TlSbTe2 in R-3m; r2SCANh; formation energy per atom: -0.3 eV atom⁻¹